DFT results

## CaY4Si3O13 (No. 174)
DFT (r2SCAN) results
density: 4.45 g/cm³
energy above competing phases: 6 meV/atom
cohesive energy: 6.88 eV/atom